Computed values

Compound, Symmetry, Functional, Imaginary part of the interband dielectric function at 0.5 eV, Imaginary part of the interband dielectric function at 0.75 eV, Imaginary part of the interband dielectric function at 1 eV, Imaginary part of the interband dielectric function at 1.25 eV, Imaginary part of the interband dielectric function at 1.5 eV, Imaginary part of the interband dielectric function at 2 eV
GaYZn2, #194, DFT (r2SCAN), 34, 30, 29, 26, 30, 42